Computed values

[r²SCAN+rVV10] Fm-3m PbTe(100) on P42/mnm SnO2(110): ideal work of separation (W_sep) = 0.784 J m-2, shortest distance across the interface = 2.45 Å, interfacial dipole = -1.24 eV
[r²SCAN+rVV10] Ia-3 Sc2O3(100)/Pbca HfO2(001) stack: ideal work of separation (W_sep) = 1.90 J m-2, shortest distance across the interface = 2.01 Å, interfacial dipole = -0.681 eV
[r²SCAN+rVV10] F-43m AlP(110) on Fm-3m Na2O(110), fit 2: ideal work of separation (W_sep) = 2.12 J m-2, shortest distance across the interface = 1.83 Å, interfacial dipole = 4.17 eV
[r²SCAN+rVV10] ZrC(001) (rock salt type) covered by CoAl(110): separation work = 2.61 J m-2, min(W_sep, 2γ_metal) = 2.61 J m-2, wetting angle = 91.3 degrees, vertical distance across the interface = 2.11 Å
[r²SCAN+rVV10] R-3m KLaO2(0001)/Fm-3m CaF2(111) stack: ideal work of separation (W_sep) = 0.238 J m-2, shortest distance across the interface = 2.91 Å, interfacial dipole = -0.195 eV
[r²SCAN+rVV10] P4bm Ba2TiSi2O8(110)/I-42d CuGaS2(101) stack: ideal work of separation (W_sep) = 1.05 J m-2, shortest distance across the interface = 1.84 Å, interfacial dipole = -0.701 eV
[r²SCAN+rVV10] Fm-3m ErSb(100)/Pnma MoO3(100) stack (remark: this method failed a lab check: work of separation): ideal work of separation (W_sep) = 0.958 J m-2
[r²SCAN+rVV10] NiAl(110) on LaAlO3(10−14) (rhombohedral perovskite structure) (remark: this method failed a lab check: a work of adhesion's change between two substrates): separation work = 1.11 J m-2, min(W_sep, 2γ_metal) = 1.11 J m-2, wetting angle = 116 degrees
[r²SCAN+rVV10] Pnnm OsAs2(010)/F-43m InP(110) stack: ideal work of separation (W_sep) = 0.980 J m-2, shortest distance across the interface = 2.28 Å, interfacial dipole = 0.115 eV
[r²SCAN+rVV10] Fm-3m Ag(111)/Cmc2_1 Rb2S3(010) stack, coincidence cell 4 (remark: this method failed a lab check: work of separation): ideal work of separation (W_sep) = 0.616 J m-2
[r²SCAN+rVV10] I41md NbAs(103) on R-3m Sb(0001): ideal work of separation (W_sep) = 0.716 J m-2, shortest distance across the interface = 2.77 Å, contact potential difference = 0.662 eV
[r²SCAN+rVV10] Fm-3m Cu(110)/Fm-3m PbSe(110) stack, coincidence cell 2 (remark: this method failed a lab check: work of separation): ideal work of separation (W_sep) = 1.51 J m-2
[r²SCAN+rVV10] Fm-3m Rh(100)/I4/mmm Ba4Sb2O(001) stack (remark: this method failed a lab check: work of separation): ideal work of separation (W_sep) = 2.00 J m-2
[r²SCAN+rVV10] P6_3/mmc Mg(0001)/Pm-3m ZrRh3(111) stack: ideal work of separation (W_sep) = 2.96 J m-2, shortest distance across the interface = 2.51 Å, contact potential difference = -0.629 eV
[r²SCAN+rVV10] Pm-3m LaPb3(110)/P4_2/mnm TaO2(100) stack: ideal work of separation (W_sep) = 1.08 J m-2, shortest distance across the interface = 2.35 Å, contact potential difference = -1.19 eV
[r²SCAN+rVV10] P2_12_12_1 ZnO2H2(001)/P4_2/mnm SnO2(100) stack: ideal work of separation (W_sep) = 1.70 J m-2, shortest distance across the interface = 1.91 Å, interfacial dipole = -0.724 eV
[r²SCAN+rVV10] I4/mmm In(001)/R-3 Mo3Te4(10-11) stack, coincidence cell 2: ideal work of separation (W_sep) = 0.885 J m-2, shortest distance across the interface = 2.94 Å, contact potential difference = -0.971 eV
[r²SCAN+rVV10] P-3m1 PtTe2(0001)/Fd-3m YRh2(111) stack: ideal work of separation (W_sep) = 1.86 J m-2, shortest distance across the interface = 2.44 Å, contact potential difference = 1.09 eV
[r²SCAN+rVV10] F-43m ZnTe(110)/Fd-3m Ca2Ta2O7(110) stack: ideal work of separation (W_sep) = 0.320 J m-2, shortest distance across the interface = 1.95 Å, interfacial dipole = 1.37 eV
[r²SCAN+rVV10] P4_2/n Ag4SiO4(111)/Pca2_1 HfO2(110) stack: ideal work of separation (W_sep) = 1.64 J m-2, shortest distance across the interface = 2.09 Å, interfacial dipole = 0.536 eV
[r²SCAN+rVV10] C2/c LuNbO4(110) on Fm-3m BaS(100): ideal work of separation (W_sep) = 0.960 J m-2, shortest distance across the interface = 2.63 Å, interfacial dipole = 0.0309 eV
[r²SCAN+rVV10] P4_2/nmc ZrO2(100)/P4/nmm SnO(001) stack: ideal work of separation (W_sep) = 0.433 J m-2, shortest distance across the interface = 3.24 Å, interfacial dipole = 0.0669 eV
[r²SCAN+rVV10] Pm-3m FeNi3(100) on R-3c Al2O3(01-12), fit 2 (remark: this method failed a lab check: work of separation): ideal work of separation (W_sep) = 1.97 J m-2
[r²SCAN+rVV10] Fd-3m Bi2Ru2O7(110)/F-43m AlSb(110) stack (remark: this method failed a lab check: work of separation): ideal work of separation (W_sep) = 1.38 J m-2